Crystal, Space group, Case, Theory, Remark, Result, expt.
CaPt₂Ga₂, "I4/mmm, tetragonal", -, optB88-vdW, -, computed bandgap 0.00 eV, -
BaNiF4, Cmc21, -, PBEsol+U, -, largest atomic spin magnetic moment 1.872 Bohr magnetons, "ordered moment 1.96 μB (orthorhombic, for Ni, 4.2 K)"
Mg6RhAg2, P-3m1, "neutral O interstitial, 36-atom cell", DFT-PBEsol, -, D(E) averaged from about 0.4 eV below to about 0.4 eV above EF 0.352 states/eV per atom, -
RbCl, R3m, "S substituting for Cl (site 2 of 2), 7.14% S", CAM-B3LYP, -, computed HOMO-LUMO gap 5.305 eV; net μ_spin per cell 1 Bohr magnetons, -
Mg₄LaY, "F4̄3m, cubic", -, optB88-vdW, -, D(E) averaged from about 0.4 eV below to about 0.4 eV above EF 1.032 states/eV per atom, -
Cs₃Bi₂Cl₉, "P321, trigonal", -, PET-OMAD-S+D3(BJ) (machine-learned potential), doubtful, formation energy -1.63 eV/atom, -
K2PtCl6-type Rb₂HfCl₆, -, -, PET-OMAD-S (machine-learned potential), -, formation energy -2.03 eV/atom, -
Zr₆AuSn, "Pm3̄, cubic", "Va_Zr[0] center, 32-atom cell, from the pure elements", MACE-MPA-0 (machine-learned potential), -, E_form 1.91 eV, -
Sr₂Ni₃ (100) surface, "Immm, orthorhombic", 4.2 Å film, DFT (LDA), -, computed bandgap 0.00 eV, -
Hg2STe, I-42d, "(110) surface, 8.8 Å film", r²SCAN+SOC, doubtful: it includes the strain energy of another functional's geometry, surface energy σ 0.16 J/m^2, -
Mo₄S₂Se₃Te₃, "P1, triclinic", "Cl_Te center (site 3 of 3), 1 in 6", DFT (LDA), doubtful: it includes the strain energy of another functional's geometry, energy of substitution -0.07 eV, -
MgTaIr₂, "P4/mmm, tetragonal", "Ta_Mg[0] center, 32-atom cell, from the pure elements", DFT-r2SCAN, -, E_form -0.15 eV, -